Simulation summary

[DFT (r2SCAN)] melt-quenched amorphous InGaZnO4 (quench rate 3 K/ps), O atom (bonded to 2 In and 1 Zn; 3.35 Å from the defect) at an O vacancy (charge +2; the missing O was bonded to 1 In, 1 Ga and 2 Zn; nearest metals Zn at 2.2 Å, In at 2.5 Å, Ga at 2.7 Å, Zn at 3.0 Å and In at 3.5 Å) (remark: such values missed their lab check; a learned potential made the glass; includes a lasting rearrangement of the glass): NQCC C_Q for ¹⁷O = 6.34 MHz, quadrupole asymmetry parameter η = 0.24